compound	space group	system	method	result
PdZnAl	F-43m	(110) surface, 10.4 Å film	GGA-PBE	D(E) averaged from about 0.2 eV below to about 0.2 eV above E_F 0.424 states/eV per atom
Sc₇AlN₈	#12	S-on-N substitution (site 2 of 4), site fraction 1/16	r²SCAN	calculated largest energy gap near the Fermi level 0.504 eV; calculated E_LUMO − E_HOMO 0.000 eV